First-principles data

compound  symmetry  functional  result
Na2TlNpBr6  R3, #146  r2SCAN+rVV10  site moments (Np) 3.76 μB
Au2MnIn  P2/m  r2SCAN  site moments (Au) 0.04 μB; site moments (Mn) 4.21 μB
Cu(O2)(SeO3)  P2_1/c, #14  r2SCAN  electron density of states mass 4.5 m_e; effective density of conduction states at 300 K 2.4e+20 per cm³; distance to the next conduction band of its spin 0.00 eV; hole mass 6.0 m_e; hole density of states mass 6.7 m_e; effective density of valence states at 300 K 4.3e+20 per cm³
PuPtGe  Imm2, #44  r2SCAN  states at Fermi level with spin-orbit coupling 0.81 per eV per atom
Sr2Ir4InSb3  P-4m2, #115  r2SCAN  electrons per atom (filled shells, Sb 5s) 1.6; band centre from the Fermi level (filled shells, Sb 5s) -10.45 eV; electrons per atom (filled shells, Sb 5p) 3.5; band centre from the Fermi level (filled shells, Sb 5p) -4.27 eV
NaCoZr2F11  C2/m, #12  r2SCAN+U  mean electron effective mass 23.00 m_e
C12H12CoN10O2S2  P2_1/c, #14  r2SCAN+rVV10  electrons per atom (filled shells, Co 3d) 7.2; band centre from the valence band top (filled shells, Co 3d) -2.04 eV; electrons per atom (filled shells, C 2p) 2.3; band centre from the valence band top (filled shells, C 2p) -6.24 eV; electrons per atom (filled shells, O 2p) 5.0; band centre from the valence band top (filled shells, O 2p) -5.85 eV
Y4Fe3C5  C2/m  r2SCAN  states at the Fermi level per eV per atom of its element (Y 4d) 0.38; states at the Fermi level per eV per atom of its element (Fe 3d) 0.47; states at the Fermi level per eV per atom of its element (C 2p) 0.17
CsAuSnSe3  C2/m, #12  r2SCAN+rVV10  formation energy -0.69 eV/atom
LaMgCuGe2  I-4m2, #119  r2SCAN  field gradient Vzz (Ge) 10.9 ×10²¹ V/m²; field gradient's asymmetry (Ge) 0.69; quadrupole coupling size (Ge) 51.6 MHz; highest NQR line (Ge) 8.26 MHz
CeAu2ZnGe  I4mm  HSE06  theoretical band gap 0.00 eV
Mn3FeN4  I-42m, #121  r2SCAN  log moment slope with log volume 0.90; hydrostatic bulk modulus 155 GPa
GdSbO4  P2_1/c, #14  r2SCAN  mean spins with what they induce (Gd) 7 μB
SrNiSi2  Cmcm, #63  r2SCAN  formation energy -0.52 eV/atom
TaO(AsO4)  P4/n, #85  r2SCAN  elastic constant (C11) 205 GPa; elastic constant (C12) -32.8 GPa; elastic constant (C13) 42.7 GPa; elastic constant (C33) 173 GPa; elastic constant (C44) 56.8 GPa; elastic constant (C66) 56.0 GPa
Gd2MgCrO6  P-1, #2  r2SCAN+U  hole mass (at 12° from [011]) 3.6 m_e; hole mass (at 13° from [110]) 5.3 m_e